Simulation summary

- AlY₃Si₅ (P6̄2m): DFT (PBEsol) shear modulus 28 GPa, Young's modulus 77 GPa
- Sn₂Sb₂Se₅ (P3̄m1): r2SCAN+rVV10 shear modulus 24 GPa, Young's modulus 61 GPa
- Ag2HgSiTeS3 (Cm): r2SCAN+rVV10 shear modulus 15 GPa, Young's modulus 42 GPa
- CuTlO (C2/c): r2SCAN+U shear modulus 7 GPa, Young's modulus 19.1 GPa
- ordered WBSe₂.₇₅S₀.₂₅ (P3̄m1): r2SCAN+rVV10 shear modulus 31 GPa, Young's modulus 76 GPa
- ordered MgTe₀.₅S₀.₅ (P6₃/mmc): r2SCAN+rVV10 shear modulus 37 GPa, Young's modulus 93 GPa
- Pd₂Ba₂CsSi₁₅ (I4̄): r2SCAN meta-GGA shear modulus 39 GPa, Young's modulus 100 GPa
- ordered Mg₀.₄Zn₀.₆TiO₃ (R3̄): r2SCAN+U shear modulus 74 GPa, Young's modulus 196 GPa